DFT results

Formula & Space group & System & Functional & Result \\
\hline
diantimony trisulfide (Sb₂S₃) & - & atomically thin sheet, biaxially strained in plane by +1.5% & MACE-MPA-0 (machine-learned potential) & E_strain 1.706 meV atom⁻¹; mean in-plane 2D stress (positive = tensile) 0.413 N/m \\
Hg₆SeS₂Te₃ & P31m & - & PET-OMat-S (machine-learned potential) & formation energy -0.13 eV/atom \\